DFT results

When InAl$_2$PAs$_2$ (space group Immm) is calculated with DFT-LDA, the volume is 18.5 Å³ per atom.
When SrGaTaSe$_5$ (space group C2/c) is calculated with TM, the volume is 26.2 Å³ per atom.
We ran mBEEF on LaPd$_2$Al (space group R-3m) and found that its volume is 20.7 Å³ per atom.
When YTaSb (space group P4/nmm) is calculated with PET-MAD-S 1.6 (machine-learned potential), the volume is 23.2 Å³ per atom.
When Cs2KAc3Te6 (space group C2/m) is calculated with PET-MAD-S 1.6 (machine-learned potential), the volume is 44.0 Å³ per atom.
We ran HISS on Zr$_2$HgI$_2$Br$_2$ (space group C2/m) and found that its volume is 35.0 Å³ per atom.
When Pb$_7$Ge$_9$ (space group P3m1) is calculated with r2SCAN meta-GGA, the volume is 30.6 Å³ per atom.
We ran r2SCAN+D3(BJ) on Rb$_5$CuSb$_2$ (space group R-3m) and found that its volume is 38.8 Å³ per atom.